DFT results

rev-vdW-DF2 gives the reaction Hf(CH3O)(MeCp)2* → Hf(CH3O)(MeCp)* + (MeCp)* on Si-terminated HfSi(210) (axes b < c < a) (remark: DFT didn't follow the whole path) a Hf-C bond length in the transition state (breaking bond) of 2.81 angstrom, an absolute value of the transition-state imaginary frequency, frozen slab of 70 cm⁻¹, a net Bader charge of the adsorbate at the transition state of -0.14 e and a zero-point vibrational energy correction to the forward reaction barrier of -0.08 eV.

rev-vdW-DF2 predicts that the reaction Hf(cyclo[CCHCHCHCH])Cp(NH)* → HfCp(NH)* + cyclo[CCHCHCHCH]* on Hf/N-terminated HfN(100) has a Hf-C bond length in the transition state (breaking bond) of 3.20 angstrom, an absolute value of the transition-state imaginary frequency, frozen slab of 23 cm⁻¹, a net Bader charge of the adsorbate at the transition state of -1.30 e and a zero-point vibrational energy correction to the forward reaction barrier of 0.03 eV.